B3LYP-D4/C-PCM predicts that the second transition state in the aqueous cleavage of the Ge-O bond of Ge(OH)3-OSiH3 (a cluster model of SiGe's oxide) by H3PO4 (1 further explicit water, etchant at 1 mol/L, associative path; at this point: H transfer) has a Ge–O_LG distance (LG: leaving group) of 1.961 Å and an imaginary frequency (absolute value) of 489 cm-1. harmonic transition-state theory on RPBE//rev-vdW-DF2 predicts that the reaction TiCpCl2* → TiCl2* + (Cp)* on Si/Ti-terminated Ti5Si3(0001) (remark: the program warned about an electronic state; an adsorbate's ring lies on the surface, and has nearly left its metal) has a log10 k_fwd (s⁻¹) at 200 °C of 5.1, a log10 k_fwd (s⁻¹) at 300 °C of 6.4 and a log10 k_fwd (s⁻¹) at 400 °C of 7.4. HSE06 ΔSCF on r2SCAN geometries predicts that an O atom (neighbours Ga at 1.83 Å (which has 4 O), Ga at 1.85 Å (4 O), Zn at 2.14 Å (4 O); 3.19 Å from the defect) at an O vacancy (charge 0; the missing O was bonded to 1 In and 2 Zn; nearest metals Zn at 1.9 Å, Zn at 2.0 Å, Ga at 2.7 Å, In at 2.7 Å and Zn at 3.5 Å) in amorphous In-Ga-Zn oxide (In:Ga:Zn = 1:1:2) (remark: not checked against measurements; a learned potential made the glass) has a XPS chemical shift ΔE_b of the O 1s level relative to its mean in the defect-free film of 0.37 eV. RPBE//rev-vdW-DF2 gives the reaction SiCl4* → SiCl3* + Cl* on Si-terminated tetragonal WSi2(112) precovered with 2.4 O per nm² (1.24 nm² cell) (remark: not checked against measurements; the layer rearranges into a lower form than its reference; the surface itself rearranges; the layer has a lower arrangement that the search missed) a ΔE of reaction with adsorbates at infinite separation of -1.47 eV. RPBE on r2SCAN geometries predicts that the recoil ejection of SiBr from the surface of Br-modified Si(100) (3.4 Br atoms/nm² added to the clean p(2×2) buckled-dimer surface) (SiBr recoiling as a unit along the outward normal, bound to the surface by 3 Si–Si bonds, its Si initially 2.08 Å below the uppermost atom, 1.18 nm² supercell at 0 K) (remark: the same calculation in r2SCAN missed its lab check on differences between elements' cohesive energies) has a frozen-fragment dissociation energy for loss of neutral SiBr of 5.23 eV. rev-vdW-DF2 predicts that the reaction RuOF4* → RuOF3* + F* on Ru(0001) precovered with 4.9 C2H5 per nm² (1.02 nm² cell) (remark: this method missed its lab check on clean surfaces' barriers; the layer has a lower arrangement that the search missed; the layer rearranges into a higher form than its reference, and a lower one may exist; the search may have missed a lower arrangement of the layer; the barrier may be far too high, as the top wasn't joined to the reactant; no saddle, as the path falls straight to the products) has a barrier along the proposed path, relative to the adsorbed reactant of 0.35 eV. HSE06 predicts that Ag substituting for Hf in HfZrO4 (HZO) (Pc) (N↑ − N↓ equivalent to 2 μB at q = +1 and 1 μB at q = 0, higher-lying local minimum at q = 0) (remark: the same atoms are lower as another defect; the host also self-traps holes; such energies were too low in their lab check) has a vertical photoionisation energy for hole release from charge state +1 of 1.83 eV. PBEsol predicts that the band of the Si-O stretch of OH bonded to Si (mixed with the motion of the slab's own bonds; the lower in wavenumber of 2 such; one mode per cell) at the reacting site after the step O-SiMe3* + AlMe2(OiPr) → O-AlMe(OiPr)* + SiMe4 (earlier: SiMe3(NMe2) binds at O-H and loses NMe2 as HNMe2) on α-cristobalite SiO2(101) with 4.9 single silanols per nm² (1.6 nm² cell) (remark: such values missed their lab check in r2SCAN+rVV10; the product may have lower forms) has a harmonic frequency of 900 cm-1. RPBE//rev-vdW-DF2 gives the reaction AlCpCl* → AlCl* + (Cp)* on Al-terminated D023-ZrAl3(110) (remark: this method puts whole depositions too far uphill) a ΔE of reaction with adsorbates at infinite separation of 0.10 eV. r2SCAN on r2SCAN+rVV10 geometries gives a C atom (in C4H10AlO; bonded to 3 H and C; one of 2 alike) of the adsorbed product of the step AlMe2(OiPr) → AlMe(OiPr)* + Me* on bare TiN(100) (coverage 0.86 per nm²) (remark: the program warned about the relaxation's electronic state; the product may have lower forms; the hole is probably overscreened in this small cell; a charge-transfer final state, so the main line may lie higher) a q_Bader(C) with the core hole (hole charge included) of -1.18 e and an increase in the adsorbate's Bader electron population with the core hole (an overestimate of the charge transfer) of 0.65. RPBE-D3//r2SCAN+rVV10 predicts that Si2Cl6 adsorbed on bare β-Si3N4(0001) (coverage 0.67 per nm², intact) (remark: not checked against measurements; partly dissociated, with a bond stretched by over 18%; the surface is metastable, as it has a lower form; at best metastable, as a reacted form is lower in r2SCAN+rVV10) has a binding energy to the surface (negative if bound) of -2.94 eV. HSE06 on r2SCAN geometries gives an In atom (bonded to 5 O; 3.15 Å from the defect) at an O vacancy holding one H (charge +1; as H on metal; the missing O was bonded to 3 In; nearest metals In at 2.1 Å, In at 2.3 Å, In at 2.5 Å, In at 3.1 Å and In at 3.2 Å) in amorphous In-Ga-Zn-O (In:Ga:Zn = 4:1:1) (remark: such values missed their lab check, which had only other elements; a learned potential made the glass; the sign means little, as η is near 1) a ¹¹⁵In NQCC (C_Q) of -301 MHz.